CdLa2N2 (I4/mmm) was studied in PET-MAD-S 1.6 (machine-learned potential) (remark: doubtful: it relaxed to a cell whose proportions differ from the given one's by over 8%), where its c44 equals 39.26 GPa, its isotropic Poisson ratio (VRH) equals 0.230, its aggregate compressional wave velocity VP equals 4.261 km/s, its polycrystalline shear wave velocity equals 2.523 km/s and its θD from the mean sound velocity equals 305.8 K. Within Stillinger-Weber (force field), Zn2Hg2SSe3 (P3m1) is found to have a c44 of 21.22 GPa, an isotropic Poisson ratio (VRH) of 0.326, an aggregate compressional wave velocity VP of 3.814 km/s, a polycrystalline shear wave velocity of 1.936 km/s and a θD from the mean sound velocity of 222.0 K.